Calculated properties

1. 4H-SiC, O–P complex (O_C–P_Si), 4H polytype, charge +2, spin 1/2, on the hexagonal site of C and the quasi-cubic site of Si, about Cs symmetry, nucleus: C with 4 Si at 1.88 to 1.89 Å, 4.58 Å from the atom with the most spin: r2SCAN on HSE06 geometries (remark: in a test radical the isotropic part was over 25% off the all-electron value) A_iso(¹³C) 13.6 MHz, axial component b of the carbon-13 hyperfine tensor (A∥ = a + 2b) 2.21 MHz